HSE06+BSE predicts that MgLa2ZrO6 (R-3) (biaxial ε∥ = +1.5%, (0001) plane) has an optical reflectivity at a wavelength of 589 nm of 13.43 % and a refractive index at a wavelength of 589 nm of 2.157.

HSE06 hybrid DFT predicts that Ti2VNi3 (R-3m) has a calculated electronic band gap of 0.00 eV.